First-principles data

PBEsol on HSE06 geometries predicts that interstitial C (charge +2; 5.2 Å into the amorphous SiO2 from the interface; nearest its centre are C at 0.0 Å, O at 1.1 Å and Si at 2.0 Å) in a stack of SiO2 on 4H-SiC(1-100) (remark: atoms' shifts narrowly missed their lab check; one small model of the interface; atoms move off their sites) has a change in O 1s binding energy on introducing the defect (initial-state model, single atom, higher in value of 2 kinds of site 3.9 Å from the defect centre) of 0.89 eV, a defect-induced O 1s BE shift in the initial-state approximation (one atom, 4.0 Å from the defect center) of 0.79 eV and a defect-induced O 1s BE shift in the initial-state approximation (one atom, 4.1 Å from the defect center) of 0.71 eV.

PBEsol on r2SCAN geometries predicts that interstitial F (2.1 Å into the monoclinic ZrO2(010) from the electrode's outer plane; nearest its centre are F at 0.0 Å, Ti at 2.1 Å and Zr at 2.2 Å) in a stack of monoclinic ZrO2(010) between TiN(001) electrodes with 5.5 more O per nm² (remark: atoms' shifts narrowly missed their lab check; one small model of the interface; includes a wider rearrangement of the stack) has a defect-induced O 1s BE shift in the initial-state approximation (one atom, 2.7 Å from the defect center) of 0.26 eV, a defect-induced N 1s BE shift in the initial-state approximation (one atom, 2.8 Å from the defect center) of -0.09 eV, a defect-induced Ti 2p BE shift in the initial-state approximation (one atom, 2.8 Å from the defect center) of 0.14 eV, a defect-induced O 1s BE shift in the initial-state approximation (one atom, 3.0 Å from the defect center) of -0.01 eV, a defect-induced Zr 3d BE shift in the initial-state approximation (one atom, 3.1 Å from the defect center) of -0.13 eV and a defect-induced O 1s BE shift in the initial-state approximation (one atom, 3.3 Å from the defect center) of -0.06 eV.

PBEsol on HSE06 geometries gives an O vacancy with added H (charge +1; 0.7 Å into the amorphous Al2O3 from the interface at the Ga face (0001) of GaN; nearest its centre are H at 0.0 Å, Ga at 1.6 Å and Al at 2.3 Å) in a stack of Al₂O₃-on-GaN heterostructure with (0001) substrate orientation (remark: atoms' shifts narrowly missed their lab check; one small model of the interface; the glass has partly ordered) an average initial-state O 1s BE shift due to the defect for the 2 atoms in the lower-valued of 2 groups 2.9 Å from its center of 0.42 eV, a change in O 1s binding energy on introducing the defect (initial-state model, single atom, higher in value of 2 kinds of site 2.9 Å from the defect centre) of 0.47 eV, a defect-induced N 1s BE shift in the initial-state approximation (one atom, 2.9 Å from the defect center) of 0.30 eV, a defect-induced O 1s BE shift in the initial-state approximation (one atom, 3.0 Å from the defect center) of 0.57 eV, a defect-induced N 1s BE shift in the initial-state approximation (one atom, 3.0 Å from the defect center) of 0.24 eV and a defect-induced Al 2p BE shift in the initial-state approximation (one atom, 3.3 Å from the defect center) of 0.30 eV.

PBEsol on HSE06 geometries predicts that an O vacancy with added 2 H (charge +4; 5.2 Å into the amorphous In2O3 from the interface; nearest its centre are O at 1.7 Å, In at 1.8 Å and O at 1.9 Å) in a stack of amorphous In₂O₃ capped with amorphous HfO₂ (remark: atoms' shifts narrowly missed their lab check; one small model of the interface; includes a wider rearrangement of the stack; an unsure alignment; the passivant doesn't stay bonded at the defect) has a defect-induced O 1s BE shift in the initial-state approximation (one atom, 5.8 Å from the defect center) of 0.42 eV.

PBEsol on HSE06 geometries predicts that an O vacancy (charge 0; 0.2 Å into the amorphous SiO2 from the interface; nearest its centre are Si at 1.4 Å, Si at 1.4 Å and O at 2.1 Å) in a stack of SiO₂/Si₃N₄ interface (remark: atoms' shifts narrowly missed their lab check; one small model of the interface) has a defect-induced O 1s BE shift in the initial-state approximation (one atom, 2.7 Å from the defect center) of 0.06 eV, an initial-state ΔBE(N 1s) due to the defect (avg. of 2 atoms, 2.8 Å from defect center) of -0.17 eV, a defect-induced Si 2p BE shift in the initial-state approximation (one atom, 2.8 Å from the defect center) of -0.04 eV, a defect-induced O 1s BE shift in the initial-state approximation (one atom, 3.1 Å from the defect center) of 0.14 eV, an initial-state ΔBE(Si 2p) due to the defect (avg. of 2 atoms, 3.2 Å from defect center) of -0.06 eV and a defect-induced O 1s BE shift in the initial-state approximation (one atom, 3.2 Å from the defect center) of -0.02 eV.

PBEsol on HSE06 geometries gives an O vacancy with added H (charge +3; 1.6 Å into the amorphous InGaZnO4 from the interface; nearest its centre are H at 0.0 Å, O at 1.0 Å and Zn at 2.5 Å) in a stack of amorphous InGaZnO₄ capped with amorphous Al₂O₃ (remark: atoms' shifts narrowly missed their lab check; one small model of the interface; includes a wider rearrangement of the stack; an unsure alignment; atoms move off their sites; the passivant doesn't stay bonded at the defect) a defect-induced O 1s BE shift in the initial-state approximation (one atom, 1.0 Å from the defect center) of 2.33 eV, a defect-induced Zn 2p BE shift in the initial-state approximation (one atom, 2.5 Å from the defect center) of 0.93 eV, a defect-induced In 3d BE shift in the initial-state approximation (one atom, 2.7 Å from the defect center) of 0.82 eV, a defect-induced O 1s BE shift in the initial-state approximation (one atom, 2.7 Å from the defect center) of -0.01 eV, a defect-induced O 1s BE shift in the initial-state approximation (one atom, 2.8 Å from the defect center) of 1.16 eV and a defect-induced In 3d BE shift in the initial-state approximation (one atom, 2.9 Å from the defect center) of 0.54 eV.

PBEsol on HSE06 geometries gives an O vacancy with added H (charge +3; 4.6 Å into the amorphous SiO2 from the interface; nearest its centre are O at 1.0 Å, H at 1.7 Å and Si at 2.0 Å) in a stack of amorphous InGaZnO₄ capped with amorphous SiO₂ (model no. 2) (remark: atoms' shifts narrowly missed their lab check; one small model of the interface; includes a wider rearrangement of the stack; atoms move off their sites; the passivant doesn't stay bonded at the defect) a defect-induced O 1s BE shift in the initial-state approximation (one atom, 3.1 Å from the defect center) of 2.54 eV, a defect-induced Si 2p BE shift in the initial-state approximation (one atom, 3.1 Å from the defect center) of 2.50 eV, a defect-induced O 1s BE shift in the initial-state approximation (one atom, 3.2 Å from the defect center) of 0.68 eV, a defect-induced O 1s BE shift in the initial-state approximation (one atom, 3.3 Å from the defect center) of 1.28 eV, a defect-induced O 1s BE shift in the initial-state approximation (one atom, 3.4 Å from the defect center) of 1.99 eV and a defect-induced O 1s BE shift in the initial-state approximation (one atom, 3.5 Å from the defect center) of 1.16 eV.

PBEsol on HSE06+D3(BJ) geometries gives an O vacancy (charge 0; 5.2 Å into the amorphous HfO2 from the interface; nearest its centre are Hf at 2.0 Å, Hf at 2.1 Å and Hf at 2.2 Å) in a stack of amorphous HfO2 on monolayer WS2 (remark: atoms' shifts narrowly missed their lab check; one small model of the interface) a defect-induced O 1s BE shift in the initial-state approximation (one atom, 3.4 Å from the defect center) of 0.00 eV, a defect-induced O 1s BE shift in the initial-state approximation (one atom, 3.6 Å from the defect center) of -0.04 eV, a defect-induced O 1s BE shift in the initial-state approximation (one atom, 3.7 Å from the defect center) of -0.04 eV and a defect-induced Hf 4f BE shift in the initial-state approximation (one atom, 3.7 Å from the defect center) of 0.02 eV.

PBEsol on HSE06 geometries gives an O vacancy (charge +2; 0.5 Å into the amorphous Al2O3 from the interface; nearest its centre are O at 1.5 Å, Al at 2.0 Å and O at 2.0 Å) in a stack of amorphous Al₂O₃ capped with amorphous ZrO₂ (remark: atoms' shifts narrowly missed their lab check; one small model of the interface; includes a wider rearrangement of the stack) an initial-state O 1s core-level shift (CLS) in binding energy due to the defect for a single atom at 3.3 Å from its centre (highest in value of 3 inequivalent sites there) of 0.27 eV, a defect-induced O 1s BE shift in the initial-state approximation (one atom, 3.5 Å from the defect center) of 0.31 eV, a defect-induced Zr 3d BE shift in the initial-state approximation (one atom, 3.6 Å from the defect center) of 0.50 eV, a defect-induced O 1s BE shift in the initial-state approximation (one atom, 3.6 Å from the defect center) of 0.39 eV and a defect-induced O 1s BE shift in the initial-state approximation (one atom, 3.7 Å from the defect center) of 0.07 eV.

PBEsol on HSE06 geometries gives an O vacancy (charge +2; 0.1 Å into the amorphous Al2O3 from the interface; nearest its centre are O at 2.1 Å, Al at 2.1 Å and O at 2.4 Å) in a stack of amorphous HfO2 on amorphous Al2O3 (remark: atoms' shifts narrowly missed their lab check; one small model of the interface; includes a wider rearrangement of the stack; atoms move off their sites; a lower structure may be missing) an initial-state ΔBE(O 1s) due to the defect (single atom, lower ΔBE of 2 site types 3.2 Å from defect center) of -0.65 eV, a change in O 1s binding energy on introducing the defect (initial-state model, single atom, higher in value of 2 kinds of site 3.2 Å from the defect centre) of 0.28 eV, a defect-induced Al 2p BE shift in the initial-state approximation (one atom, 3.2 Å from the defect center) of 0.23 eV, a defect-induced Al 2p BE shift in the initial-state approximation (one atom, 3.4 Å from the defect center) of 0.18 eV and a defect-induced O 1s BE shift in the initial-state approximation (one atom, 3.4 Å from the defect center) of 0.26 eV.

PBEsol on HSE06 geometries predicts that an O vacancy (charge 0; 0.3 Å into the amorphous ZrO2 from the interface; nearest its centre are Si at 1.4 Å, Zr at 2.0 Å and O at 2.5 Å) in a stack of amorphous ZrO2 on amorphous SiO2 (remark: atoms' shifts narrowly missed their lab check; one small model of the interface) has a defect-induced O 1s BE shift in the initial-state approximation (one atom, 3.4 Å from the defect center) of 0.02 eV, a defect-induced Zr 3d BE shift in the initial-state approximation (one atom, 3.5 Å from the defect center) of -0.08 eV, a defect-induced O 1s BE shift in the initial-state approximation (one atom, 3.5 Å from the defect center) of -0.02 eV, a defect-induced O 1s BE shift in the initial-state approximation (one atom, 3.6 Å from the defect center) of -0.18 eV and a defect-induced Si 2p BE shift in the initial-state approximation (one atom, 3.7 Å from the defect center) of -0.23 eV.

PBEsol on HSE06 geometries predicts that a Ga dangling bond (backed by two As and one O) with added F (charge 0; 0.1 Å into the In0.5Ga0.5As from the interface; nearest its centre are F at 0.9 Å, Ga at 0.9 Å and O at 2.4 Å) in a stack of Al₂O₃ film on a cation-terminated (001) In₀.₅Ga₀.₅As substrate (remark: atoms' shifts narrowly missed their lab check; one small model of the interface; the alloy is an ordered stand-in) has a defect-induced O 1s BE shift in the initial-state approximation (one atom, 3.4 Å from the defect center) of -0.12 eV, a defect-induced Al 2p BE shift in the initial-state approximation (one atom, 3.7 Å from the defect center) of -0.03 eV, an initial-state ΔBE(O 1s) due to the defect (single atom, lower ΔBE of 2 site types 3.9 Å from defect center) of -0.10 eV, a change in O 1s binding energy on introducing the defect (initial-state model, single atom, higher in value of 2 kinds of site 3.9 Å from the defect centre) of -0.03 eV, a defect-induced O 1s BE shift in the initial-state approximation (one atom, 4.0 Å from the defect center) of -0.02 eV and a defect-induced In 3d BE shift in the initial-state approximation (one atom, 4.1 Å from the defect center) of -0.03 eV.